| compound | symmetry | system | theory | remark | result |
|---|---|---|---|---|---|
| Cu | Fm-3m | C-Cl pair (interstitial C and Cl on Cu's site), 108-site supercell | r²SCAN | not checked against measurements | E_bind for the most energetically favourable geometry found (positive if bound) 0.230 eV |
| aluminium | Fm-3m | interstitial H paired with interstitial N, 108-site supercell, 2.30 Å apart, sharing 2 host neighbours, H beside 4 Al, N beside 4 Al | r²SCAN | not checked against measurements | binding energy (positive for attraction) 0.176 eV |